First-principles data

harmonic transition-state theory on r2SCAN+rVV10//rev-vdW-DF2 run on breakdown of Si(CH₃)₂(OH) already adsorbed on molybdenum (110) into Si(CH₃)(OH)* and CH₃* (remark: the same calculation in rev-vdW-DF2 missed its lab check on barriers) finished: log10 of the forward rate constant in s⁻¹ (200 °C) = 7.4, log10 of the forward rate constant in s⁻¹ (300 °C) = 8.3, log10 of the forward rate constant in s⁻¹ (400 °C) = 8.9, log10 of the backward rate constant in s⁻¹ (300 °C, per site at unit coverages) = 4.3
harmonic transition-state theory on optB88-vdW//rev-vdW-DF2 run on surface reaction CH₂NH(a) → CH₂N(a) + H(a) on the Si termination of hexagonal MoSi₂(10-11) (remark: the same calculation in rev-vdW-DF2 missed its lab check on barriers) finished: log10 of the forward rate constant in s⁻¹ (200 °C) = 1.8, log10 of the forward rate constant in s⁻¹ (300 °C) = 3.9, log10 of the forward rate constant in s⁻¹ (400 °C) = 5.4, log10 of the backward rate constant in s⁻¹ (300 °C, per site at unit coverages) = 3.8, log10 of the reaction probability per collision from the gas (300 °C) = 0.0
harmonic transition-state theory on r2SCAN+rVV10//rev-vdW-DF2 run on Langmuir–Hinshelwood step cyclo[CCH₂CH₂CHCHCH₂CHCH](a) + O(a) → cyclo[CCCH₂CH₂CHCHCH₂CH](a) + OH(a) over Rh(211) (remark: the same calculation in rev-vdW-DF2 missed its lab check on barriers; the slab's lower magnetic state isn't used) finished: log10 of the forward rate constant in s⁻¹ (200 °C, per site at unit coverages) = 2.3, log10 of the forward rate constant in s⁻¹ (300 °C, per site at unit coverages) = 4.2, log10 of the forward rate constant in s⁻¹ (400 °C, per site at unit coverages) = 5.5, log10 of the backward rate constant in s⁻¹ (300 °C, per site at unit coverages) = -0.2
harmonic transition-state theory on RPBE//rev-vdW-DF2 run on elementary step HCOOH* → COOH* + H* on EtCp-covered Ru(0001) (1.3 EtCp nm⁻²), surface cell area 1.59 nm² finished: log10 of the forward rate constant in s⁻¹ (200 °C) = 7.9, log10 of the forward rate constant in s⁻¹ (300 °C) = 8.7, log10 of the forward rate constant in s⁻¹ (400 °C) = 9.2, log10 of the backward rate constant in s⁻¹ (300 °C, per site at unit coverages) = 4.3
harmonic transition-state theory on optB88-vdW//rev-vdW-DF2 run on reaction AlH2(dmap)* → AlH2* + dmap* on Al/Ni-terminated NiAl(110), dmap: 1-dimethylamino-2-propoxide (remark: the same calculation in rev-vdW-DF2 missed its lab check on barriers; only an estimate, as no saddle converged) finished: log10 of the forward rate constant in s⁻¹ (200 °C) = -3.3, log10 of the forward rate constant in s⁻¹ (300 °C) = -0.4, log10 of the forward rate constant in s⁻¹ (400 °C) = 1.6, log10 of the backward rate constant in s⁻¹ (300 °C, per site at unit coverages) = 6.0, log10 of the reaction probability per collision from the gas (300 °C) = -0.3
harmonic transition-state theory on rev-vdW-DF2 run on CH₃CNC* → CH₃C* + CN* on Ni-terminated δ-Ni₂Si(100) (b < a < c) (remark: this method missed its lab check on barriers) finished: log10 of the forward rate constant in s⁻¹ (200 °C) = 5.8, log10 of the forward rate constant in s⁻¹ (300 °C) = 7.1, log10 of the forward rate constant in s⁻¹ (400 °C) = 8.0, log10 of the backward rate constant in s⁻¹ (300 °C, per site at unit coverages) = 2.8
harmonic transition-state theory on optB88-vdW//rev-vdW-DF2 run on splitting of RhCl(PF₃)* into RhCl* + PF₃* on the mixed aluminum/rhodium-terminated RhAl(110) surface (remark: the same calculation in rev-vdW-DF2 missed its lab check on barriers) finished: log10 of the forward rate constant in s⁻¹ (200 °C) = 4.1, log10 of the forward rate constant in s⁻¹ (300 °C) = 5.6, log10 of the forward rate constant in s⁻¹ (400 °C) = 6.6, log10 of the backward rate constant in s⁻¹ (300 °C, per site at unit coverages) = 8.2
harmonic transition-state theory on r2SCAN+rVV10//rev-vdW-DF2 run on the reaction CH3CH2C* → CH3CHC* + H* on Si-terminated Mo3Si(110) (remark: the same calculation in rev-vdW-DF2 missed its lab check on barriers) finished: log10 of the forward rate constant in s⁻¹ (200 °C) = 8.3, log10 of the forward rate constant in s⁻¹ (300 °C) = 9.0, log10 of the forward rate constant in s⁻¹ (400 °C) = 9.5, log10 of the backward rate constant in s⁻¹ (300 °C, per site at unit coverages) = 10.5
harmonic transition-state theory on optB88-vdW//rev-vdW-DF2 run on CCHCHO* dissociation to CCHCO* + H* at the (111) surface of iridium (remark: the same calculation in rev-vdW-DF2 missed its lab check on barriers) finished: log10 of the forward rate constant in s⁻¹ (200 °C) = 7.1, log10 of the forward rate constant in s⁻¹ (300 °C) = 8.3, log10 of the forward rate constant in s⁻¹ (400 °C) = 9.1, log10 of the backward rate constant in s⁻¹ (300 °C, per site at unit coverages) = 6.3
harmonic transition-state theory on rev-vdW-DF2 run on Ta(NH₃)I₂* → Ta(NH₂)I₂* + H* on the N-terminated ε-TaN(10-11) surface (remark: this method missed its lab check on barriers; the barrier may be too low, as DFT didn't follow the whole path; the barrier may be far too high, as the path may not begin at the reactant's lowest pose) finished: log10 of the forward rate constant in s⁻¹ (200 °C) = 1.0, log10 of the forward rate constant in s⁻¹ (300 °C) = 2.9, log10 of the forward rate constant in s⁻¹ (400 °C) = 4.2, log10 of the backward rate constant in s⁻¹ (300 °C, per site at unit coverages) = -6.0
harmonic transition-state theory on r2SCAN+rVV10//rev-vdW-DF2 run on Ti(CH₃)Cl₃ + SiI₃ → Ti(CH₃)Cl₂ + SiClI₃ reaction with all species adsorbed on Si-terminated TiSi₂(111) in the C54 structure (remark: the same calculation in rev-vdW-DF2 missed its lab check on barriers; close to its periodic image, so may depend on the cell's size; further bonds break past the saddle) finished: log10 of the forward rate constant in s⁻¹ (200 °C, per site at unit coverages) = 0.3, log10 of the forward rate constant in s⁻¹ (300 °C, per site at unit coverages) = 2.6, log10 of the forward rate constant in s⁻¹ (400 °C, per site at unit coverages) = 4.3
harmonic transition-state theory on r2SCAN+rVV10//rev-vdW-DF2 run on C₂H₂* dissociation to CHC* + H* at the (110) surface of tungsten (remark: the same calculation in rev-vdW-DF2 missed its lab check on barriers) finished: log10 of the forward rate constant in s⁻¹ (200 °C) = 1.9, log10 of the forward rate constant in s⁻¹ (300 °C) = 3.9, log10 of the forward rate constant in s⁻¹ (400 °C) = 5.4, log10 of the backward rate constant in s⁻¹ (300 °C, per site at unit coverages) = 2.1, log10 of the reaction probability per collision from the gas (300 °C) = 0.0
harmonic transition-state theory on rev-vdW-DF2 run on surface reaction CNH(ads) → NH(ads) + C(ads) on Ru/Si-terminated, CsCl-structured RuSi(110) (remark: this method missed its lab check on barriers) finished: log10 of the forward rate constant in s⁻¹ (200 °C) = -8.8, log10 of the forward rate constant in s⁻¹ (300 °C) = -5.4, log10 of the forward rate constant in s⁻¹ (400 °C) = -3.0, log10 of the backward rate constant in s⁻¹ (300 °C, per site at unit coverages) = -2.0
harmonic transition-state theory on rev-vdW-DF2 run on reaction Ti(CH3NCH2)* → Ti* + CH3NCH2* on Si-terminated TiSi(210) (axes b < c < a) (remark: this method missed its lab check on barriers) finished: log10 of the forward rate constant in s⁻¹ (200 °C) = 0.2, log10 of the forward rate constant in s⁻¹ (300 °C) = 2.4, log10 of the forward rate constant in s⁻¹ (400 °C) = 4.0, log10 of the backward rate constant in s⁻¹ (300 °C, per site at unit coverages) = 9.3
harmonic transition-state theory on rev-vdW-DF2 run on step in which adsorbed TiF₄ and adsorbed H react to give adsorbed TiF₃ and adsorbed HF on N/Ti-terminated TiN(100) (remark: this method missed its lab check on barriers; freeing the products takes more than this barrier; a reactant or product has no intact minimum) finished: log10 of the forward rate constant in s⁻¹ (200 °C, per site at unit coverages) = -10.0, log10 of the forward rate constant in s⁻¹ (300 °C, per site at unit coverages) = -5.9, log10 of the forward rate constant in s⁻¹ (400 °C, per site at unit coverages) = -3.0
harmonic transition-state theory on RPBE//rev-vdW-DF2 run on reaction CH2C* → CH2* + C* on Si-terminated ZrSi2(021) (axes c < a < b) finished: log10 of the forward rate constant in s⁻¹ (200 °C) = -1.6, log10 of the forward rate constant in s⁻¹ (300 °C) = 0.9, log10 of the forward rate constant in s⁻¹ (400 °C) = 2.7, log10 of the backward rate constant in s⁻¹ (300 °C, per site at unit coverages) = -2.7
harmonic transition-state theory on RPBE//rev-vdW-DF2 run on Al(CH₃)₂Cl* + ScCl₃* → Al(CH₃)₂Cl₂* + ScCl₂* step on the (111) surface of Al₃Sc with mixed Al/Sc termination (remark: only an estimate, as no saddle converged) finished: log10 of the forward rate constant in s⁻¹ (200 °C, per site at unit coverages) = 1.9, log10 of the forward rate constant in s⁻¹ (300 °C, per site at unit coverages) = 3.8, log10 of the forward rate constant in s⁻¹ (400 °C, per site at unit coverages) = 5.2, log10 of the backward rate constant in s⁻¹ (300 °C, per site at unit coverages) = 11.5
harmonic transition-state theory on optB88-vdW//rev-vdW-DF2 run on elementary step cyclo-C6* → open-chain C6* over Al-terminated RuAl(100), chain-C6: a chain of bare carbon atoms, ring-C6: a ring of bare carbon atoms (remark: the same calculation in rev-vdW-DF2 missed its lab check on barriers) finished: log10 of the forward rate constant in s⁻¹ (200 °C) = 11.1, log10 of the forward rate constant in s⁻¹ (300 °C) = 11.5, log10 of the forward rate constant in s⁻¹ (400 °C) = 11.7, log10 of the backward rate constant in s⁻¹ (300 °C) = -6.2
harmonic transition-state theory on optB88-vdW//rev-vdW-DF2 run on dissociation of adsorbed CH₃CH₂CH₂ into adsorbed CH₃CHCH₂ and an adsorbed H atom on Si-terminated MnP-type RhSi(011) (axes b < a < c) (remark: the same calculation in rev-vdW-DF2 missed its lab check on barriers) finished: log10 of the forward rate constant in s⁻¹ (200 °C) = 1.3, log10 of the forward rate constant in s⁻¹ (300 °C) = 3.4, log10 of the forward rate constant in s⁻¹ (400 °C) = 4.9, log10 of the backward rate constant in s⁻¹ (300 °C, per site at unit coverages) = 8.0
harmonic transition-state theory on optB88-vdW//rev-vdW-DF2 run on Al(CH₃CH(CH₂)CH₃)I2* → Al(CH₃CH(CH₂)CH₃)I* + I* on the Al-terminated Al₃Ta(110) surface (remark: the same calculation in rev-vdW-DF2 missed its lab check on barriers) finished: log10 of the forward rate constant in s⁻¹ (200 °C) = 9.9, log10 of the forward rate constant in s⁻¹ (300 °C) = 10.4, log10 of the forward rate constant in s⁻¹ (400 °C) = 10.7, log10 of the backward rate constant in s⁻¹ (300 °C, per site at unit coverages) = 12.1, log10 of the reaction probability per collision from the gas (300 °C) = 0.0
harmonic transition-state theory on r2SCAN+rVV10//rev-vdW-DF2 run on the reaction PH2* → PH* + H* on Mo/N-terminated β-Mo2N(001) (remark: the same calculation in rev-vdW-DF2 missed its lab check on barriers; the saddle is mainly another motion than the bond's breaking) finished: log10 of the forward rate constant in s⁻¹ (200 °C) = 12.7, log10 of the forward rate constant in s⁻¹ (300 °C) = 12.7, log10 of the forward rate constant in s⁻¹ (400 °C) = 12.7
harmonic transition-state theory on optB88-vdW//rev-vdW-DF2 run on breakdown of CCNH₂ already adsorbed on cobalt (0001) into CNH₂* and adsorbed C (remark: the same calculation in rev-vdW-DF2 missed its lab check on barriers) finished: log10 of the forward rate constant in s⁻¹ (200 °C) = 2.7, log10 of the forward rate constant in s⁻¹ (300 °C) = 4.4, log10 of the forward rate constant in s⁻¹ (400 °C) = 5.6, log10 of the backward rate constant in s⁻¹ (300 °C, per site at unit coverages) = 5.1
harmonic transition-state theory on RPBE//rev-vdW-DF2 run on surface reaction CH₃C(N)CHO* + O* ⟶ CH₃C(N)CO* + OH* on the Cu(111) slab finished: log10 of the forward rate constant in s⁻¹ (200 °C, per site at unit coverages) = 5.0, log10 of the forward rate constant in s⁻¹ (300 °C, per site at unit coverages) = 6.7, log10 of the forward rate constant in s⁻¹ (400 °C, per site at unit coverages) = 7.9, log10 of the backward rate constant in s⁻¹ (300 °C, per site at unit coverages) = 6.6